At the r2SCAN+rVV10 level, the band of the O-H stretch of weakly hydrogen-bonded OH bonded to Si (one mode per cell) at the reacting site before the step O-H* + O-Ru(EtCp)* → (O)2Ru* + EtCpH (earlier: Ru(EtCp)(dmpd) binds at O-H and loses dmpd as Hdmpd; dmpd = 2,4-dimethylpentadienyl) on amorphous SiO2 with 4.1 OH per nm² (1.5 nm² cell) (remark: such values missed their lab check in r2SCAN+rVV10; one small patch, and a learned potential made the glass) shows a harmonic vibrational frequency of 3745 cm⁻¹ and a harmonic wavenumber with deuterium substituted for hydrogen of 2725 cm⁻¹.